Simulation summary

crystal & case & functional & result \\
\hline
transition state of the gas-phase oxidative addition Ru(cod)(CO)2 + H2O → RuH(cod)(OH)(CO)2 & singlet path; cod: 1,5-cyclooctadiene & ωB97X-D3(BJ) & O-H distance (breaking bond) 1.42 Å; O-H Mayer bond order (breaking bond) 0.29; Ru-O distance (forming bond) 2.14 Å; Ru-O Mayer bond order (forming bond) 0.56; Ru-H distance (forming bond) 1.65 Å; Ru-H Mayer bond order (forming bond) 0.56 \\
the reactant complex of the gas-phase oxidative addition MoHCp(CO)2 + CH3OH → MoH2(CH3O)Cp(CO)2 & singlet & ωB97X-D3(BJ) & O-H distance (bond that the reaction breaks) 0.96 Å; O-H Mayer bond order (bond that the reaction breaks) 0.94; Mo-O distance (bond that the reaction forms) 2.28 Å; Mo-O Mayer bond order (bond that the reaction forms) 0.27; Mo-H distance (bond that the reaction forms) 2.65 Å; Mo-H Mayer bond order (bond that the reaction forms) 0.03 \\